CaBi2/Si(111) interface
functional: r2SCAN
interfacial energy γ: 0.33 J/m2

Y/InGaP2(001) interface
functional: r2SCAN with HSE06 band edges
remark: this method failed a lab check: a barrier's change between two contacts on one III–V crystal; this method failed a lab check: a barrier's change between two nitrides or other such compounds on Si or Ge
ΦBn: 0.15 eV
ΦBp: 1.58 eV

YN(100)/Sr4P2O(001) heterojunction
functional: r2SCAN+rVV10 with HSE06 band edges
valence band offset ΔEv (positive if lower in Sr4P2O): -0.23 eV
conduction band offset ΔEc (positive if lower in Sr4P2O): -1.07 eV

Na2O(111) covered by ScAlN2(010) [wurtzite (10-10)]
functional: r2SCAN+rVV10
interface separation energy: 1.04 J/m2
minimum interfacial distance: 2.13 Å
interfacial dipole energy: 2.49 eV